ZrTi$_{2}$Rh$_{3}$ (space group P4/mmm) | r2SCAN | wavelength (dip in reflectance): 460 nm | reflectance (dip in reflectance): 45 %
CoPd$_{2}$Al$_{3}$ (space group P4/mmm) | r2SCAN | wavelength (dip in reflectance): 480 nm | reflectance (dip in reflectance): 26 %
Sc$_{2}$TiPt$_{3}$ (space group Immm) | r2SCAN | wavelength (dip in reflectance): 400 nm | reflectance (dip in reflectance): 40 %
BaRuAl$_{4}$ (space group Pmma) | r2SCAN | wavelength (dip in reflectance): 720 nm | reflectance (dip in reflectance): 42 %
AuIn$_{2}$Se (space group Cmc2$_{1}$) | r²SCAN+rVV10 | wavelength (dip in reflectance): 610 nm | reflectance (dip in reflectance): 49 %
RhZn$_{2}$Ge (space group P6$_{3}$/mmc) | r2SCAN | wavelength (dip in reflectance): 670 nm | reflectance (dip in reflectance): 47 %
NbCuGa (space group I4/mmm) | r2SCAN | wavelength (dip in reflectance): 510 nm | reflectance (dip in reflectance): 47 %
SrZn$_{4}$ (space group Cmcm) | r2SCAN | wavelength (dip in reflectance): 600 nm | reflectance (dip in reflectance): 68 %
Ba$_{3}$InTe$_{2}$O$_{9}$ (space group P$\bar{3}$m1) | r2SCAN | wavelength (dip in reflectance): 490 nm | reflectance (dip in reflectance): 9 %
CaTiIr$_{2}$Si (space group I$\bar{4}$m2) | r2SCAN | wavelength (dip in reflectance): 630 nm | reflectance (dip in reflectance): 37 %
CeZnGeO (space group P4/nmm) | r2SCAN | wavelength (dip in reflectance): 470 nm | reflectance (dip in reflectance): 21 %
Hf$_{3}$Rh$_{2}$Cu (space group P4/mmm) | r2SCAN | wavelength (dip in reflectance): 410 nm | reflectance (dip in reflectance): 29 %
Na$_{2}$LiAs$_{2}$ (space group C2/m) | r2SCAN | wavelength (dip in reflectance): 690 nm | reflectance (dip in reflectance): 14 %
Sr$_{3}$Y$_{3}$ScTe$_{8}$ (space group R$\bar{3}$m) | r²SCAN+rVV10 | wavelength (dip in reflectance): 390 nm | reflectance (dip in reflectance): 24 %
PtAl$_{4}$B (space group I4$_{1}$/amd) | r2SCAN | wavelength (dip in reflectance): 660 nm | reflectance (dip in reflectance): 37 %
MgNi$_{6}$In$_{5}$ (space group Immm) | r2SCAN | wavelength (dip in reflectance): 430 nm | reflectance (dip in reflectance): 32 %
YIn3Te4 (space group R-3m) | r²SCAN+rVV10 | wavelength (dip in reflectance): 720 nm | reflectance (dip in reflectance): 35 %
ZrTiFe$_{2}$ (space group P4/mmm) | r2SCAN | wavelength (dip in reflectance): 480 nm | reflectance (dip in reflectance): 47 %
CoZnSb (space group F$\bar{4}$3m) | r2SCAN | wavelength (dip in reflectance): 480 nm | reflectance (dip in reflectance): 38 %
Hf$_{3}$Ru$_{2}$Pt (space group P4/mmm) | r2SCAN | wavelength (dip in reflectance): 440 nm | reflectance (dip in reflectance): 40 %
YCuZnGa2 (space group I-4m2) | r2SCAN | wavelength (dip in reflectance): 400 nm | reflectance (dip in reflectance): 42 %
Ti$_{3}$CSbN (space group P$\bar{3}$m1) | r2SCAN | wavelength (dip in reflectance): 400 nm | reflectance (dip in reflectance): 41 %
Co$_{4}$Zn$_{3}$ (space group I4/mmm) | r2SCAN | wavelength (dip in reflectance): 400 nm | reflectance (dip in reflectance): 50 %
Ca$_{2}$Au$_{6}$Ge (space group Fm$\bar{3}$m) | r2SCAN | wavelength (dip in reflectance): 660 nm | reflectance (dip in reflectance): 60 %
BaMgAg$_{2}$Zn$_{2}$ (space group P$\bar{3}$m1) | r2SCAN | wavelength (dip in reflectance): 460 nm | reflectance (dip in reflectance): 50 %
Au$_{4}$In$_{2}$SnSb (space group Fmmm) | r2SCAN | wavelength (dip in reflectance): 670 nm | reflectance (dip in reflectance): 77 %
hexagonal YNi3ZnB (space group P6/mmm) | r2SCAN | wavelength (dip in reflectance): 440 nm | reflectance (dip in reflectance): 40 %
Hf2MoAl (space group P4/mmm) | r2SCAN | wavelength (dip in reflectance): 630 nm | reflectance (dip in reflectance): 46 %
Mg$_{6}$CuAg$_{5}$ (space group Cmmm) | r2SCAN | wavelength (dip in reflectance): 650 nm | reflectance (dip in reflectance): 66 %
LaRh$_{2}$Al$_{2}$ (space group I4/mmm) | r2SCAN | wavelength (dip in reflectance): 410 nm | reflectance (dip in reflectance): 47 %
GdPt$_{4}$In (space group F$\bar{4}$3m) | r2SCAN | wavelength (dip in reflectance): 700 nm | reflectance (dip in reflectance): 53 %
SrScIn4O8 (space group R3m) | r2SCAN | wavelength (dip in reflectance): 630 nm | reflectance (dip in reflectance): 4 %